{"compound": "Mg3ZnCd2S3Se3", "space_group": "Cm, #8", "system": "uniaxial [010] strain of +3%", "method": "GLLB-SC", "calculated band gap [eV]": 3.05}
{"compound": "Zr4Co7Ge6", "space_group": "Im-3m, #229", "method": "LDA", "calculated band gap [eV]": 0.00}
{"compound": "SnSi2C3", "space_group": "I-4m2", "system": "-1.2% biaxial strain in the (001) plane", "method": "HSE06@PBE", "calculated band gap [eV]": 1.83}
{"compound": "GeSi5N8", "space_group": "I-4", "system": "+4.5% biaxial strain in the (100) plane, other dimensions held", "method": "HSE06@PBE", "calculated band gap [eV]": 4.35}
{"compound": "HfSnSSe3", "space_group": "P3m1", "method": "PBEsol", "calculated band gap [eV]": 0.41}
{"compound": "Mg2GaAl3O8", "space_group": "Cm, #8", "system": "uniaxial [010] strain of +2.4%", "method": "PBEsol", "calculated band gap [eV]": 3.31}
{"compound": "InBAl2P4", "space_group": "Pm, #6", "system": "constrained to the InBAl2As4 lattice", "method": "PBE0", "calculated band gap [eV]": 2.33}
{"compound": "Al4SbAs3", "space_group": "P3m1, #156", "system": "constrained to the Ga4SbAs3 lattice", "method": "PBE0", "calculated band gap [eV]": 2.07}